DFT results

| Compound | Symmetry | Case | Theory | γ_surf [J/m^2] |
|---|---|---|---|---|
| Cs2LaF5 | No. 63 | (112) facet | r²SCAN | 0.3 |
| Ti2Cu3Al | No. 194 | (20-21) facet | r²SCAN | 2.0 |
| Zr4V3CrAs4 | Pm | (111) surface | r²SCAN | 1.9 |
| LaTiO2N | Pna21 | (100) surface | r²SCAN | 1.3 |
| Co2Al2Si | No. 116 | (103) facet, spin-unpolarized | r²SCAN | 1.9 |
| CuZr2N3 | No. 71 | (015) facet | r²SCAN | 1.2 |
| NbV2Si | No. 131 | (100) facet | r²SCAN | 2.5 |
| MnAl3N4 | No. 115 | (001) facet | r²SCAN | 2.5 |